Computed values

According to PET-OMAD-S (machine-learned potential), the (110) surface of rock-salt NbC (Fm-3m) (6.3 Å film) has a surface energy of 3.21 J/m2. As measured, NbC (Fm-3m) has a mean surface energy of 2.35 J/m².
According to vdW-DF, Cu$_{\mathrm{i}}$[0] in TiSnS$_2$Se$_2$ (P3m1) (24-atom cell, from the pure elements) (remark: doubtful: it includes the strain energy of another functional's geometry) has a formation energy E$_f$ of 0.46 eV.
At the GGA-PBEsol level, Hg$_2$Mg$_3$ZnSe$_6$ (mercury magnesium zinc selenide) (P1) shows a calculated band gap of 0.93 eV.
According to GGA-PBE, the (100) surface of Fe$_2$ZrSi$_2$ (iron zirconium silicide) (I4/mmm) (5.7 Å film) (remark: doubtful) has a near-Fermi-level density of states (DOS, window half-width ≈ 0.2 eV) of 1.025 states/eV per atom.
At the GGA-PBEsol level, the (001) surface of B1 lithium chloride (10.1 Å film) shows an E$_{vac}$ − E$_{CBM}$ of 1.17 eV.
At the GGA-PBEsol level, P$_{\mathrm{S}}$ (4-fold site) in AgTaS$_3$ (silver tantalum sulfide) (Cmcm) (16.7% P) (remark: doubtful) shows a near-Fermi-level density of states (DOS, window half-width ≈ 0.4 eV) of 0.251 states/eV per atom.
According to RPBE, the (10-10) surface of hcp Ru (P63/mmc) (14.1 Å film) (remark: doubtful: it includes the strain energy of another functional's geometry) has a surface energy of 2.93 J/m2.
According to PET-OMat-S (machine-learned potential), Ta$_2$Nb$_2$CN$_3$ (P3m1) has a cell volume per atom of 11.2 A^3/atom.